crystal & symmetry & system & theory & remark & result \\
\hline
hexagonal La2O3 & P-3m1 & Ge on La's site, charge -2, spin 1/2, about C1 symmetry, nucleus: La with 7 O at 2.34 to 2.88 Å and 1 Ge at 3.25 Å, 3.25 Å from the atom with the most spin & HSE06 & this charge is never the stable one; the isotropic part lacks core polarization & smallest-magnitude principal value of the ¹³⁹La hyperfine tensor -7.41 MHz; intermediate-magnitude principal value of the HFC tensor A(¹³⁹La) -9.79 MHz; eigenvalue of the ¹³⁹La hyperfine interaction tensor with the largest absolute value -9.91 MHz \\
(0001)-oriented wurtzite Al$_{0.67}$Sc$_{0.33}$N between shorted (110)-oriented molybdenum electrodes & - & 8 cation planes thick, ordered alloy with zigzag chains of the rarer cation, bcc Mo strained to fit the film, abrupt single-domain model, with Pt in place of the metal of the electrode's first plane at its top interface, polarized away from the top interface, planes counted from the interface that the polarization points away from & r2SCAN+rVV10 & not checked against measurements; an electrode reconstructed & out-of-plane component of the cation–anion relative polar displacement for cation layer 7 0.48 angstrom; out-of-plane component of the cation–anion relative polar displacement for cation layer 8 0.51 angstrom \\
HfSiO4 & I41/amd & Si on Hf's site next to Si on Hf's site, charge 0, atom: Si with 5 O at 1.69 to 1.88 Å, part of the defect & PBEsol ΔSCF on r2SCAN geometries & such values missed their lab check; the frozen core may make Si's shifts 10 to 20% too large & Si 2p core-level shift relative to the perfect crystal 1.74 eV \\
supported Ru_3 cluster on θ-TaN(0001) terminated by a complete NH layer at the next N positions & - & lowest-energy structure found, unreacted with the surface & PBEsol & the same calculation in r2SCAN+rVV10 missed its lab check; the intact adatom is only metastable; rests on an intact structure that is metastable against reacting with the surface; an idealized termination & −E$_{form}$ per atom of the adsorbed cluster, relative to isolated adatoms (positive = stable) 0.78 eV; adatom detachment energy (one atom, final state an isolated adatom) 1.99 eV \\
first intermediate in the aqueous cleavage of the Si-H bond of Si(SiH3)F2-H (a cluster model of silicon) by HF2⁻ with NH4⁺ & - & 3 further explicit waters, etchant at 1 mol/L, its parts already together, associative path; at this point: adduct & B3LYP-D4/C-PCM & - & d(Si–H) for the bond to the leaving group 1.479 angstrom \\
3C-GaP & - & Pd substitutional on Ga ($\mathrm{Pd_{Ga}}$) & DD-RSH-CAM & a charge may not be stable & lowest value of q among the stable charge states -3 e \\
amorphous In-Zn mixed oxide with a molar In-to-Zn ratio of 1:1 & - & In atom (bonded to 5 O at 2.08 to 2.27 Å), pristine, quenched model 6 & HSE06 on r2SCAN geometries & such values missed their lab check, which had only other elements; a learned potential made the glass & quadrupole coupling constant C_Q of ¹¹⁵In -169 MHz \\
elementary step cyclo[C(CH$_{3}$)(NCH$_{3}$)N(CH$_{3}$)SiH]* → cyclo[C(CH$_{3}$)(NCH$_{3}$)N(CH$_{3}$)Si]* + H* on the Ni(111) surface & - & - & r2SCAN+rVV10//rev-vdW-DF2 & not checked against measurements; a bond is so stretched that an adsorbate may be little more than its pieces & reaction energy at infinite separation of the adsorbed species -0.46 eV \\
tetragonal NbAs & I4$_{1}$md & isolated 4.12 nm thick (001) slab, asymmetric slab of 28 atomic layers, Nb-terminated top surface & r2SCAN & magnetic here, unlike the bulk, perhaps spuriously & g(E$_{F}$), electronic density of states per atom at the Fermi level 0.152 states/(eV atom) \\
wurtzite ZnO with Mn on 25% of the cation sites & - & stress-free, one quasi-random Zn36Mn12O48 cell & r2SCAN & the same calculation in HSE06 missed its lab check; an electronic state is unsure; a structure has almost no gap, so the k-mesh may be too coarse & calculated VBM–CBM gap (counting any defect levels) 0.0 eV \\
tetragonal Nb$_{4}$N$_{3}$ & I4/mmm & Ta diffusion by exchange with a vacancy, substitutional on the Nb site, paired with V_Nb & RPBE on r2SCAN geometries & not checked against measurements & solute–vacancy binding enthalpy at 0 K (positive when the pair is bound) 0.08 eV \\
clean (10$\bar{1}$0) surface of InN & - & reaction In(CH3)3(g) → In(CH3)2* + CH3* (dissociative adsorption; In(CH3)2 goes to the N atom and CH3 to the In atom) at two top atoms that face each other across a trough (bare In and bare N), cell cross-section 1.61 nm² parallel to the surface & RPBE//r2SCAN+rVV10 & not checked against measurements & binding energy before reaction (negative if bound) -0.46 eV; energy of the product relative to the separated reactants -0.91 eV \\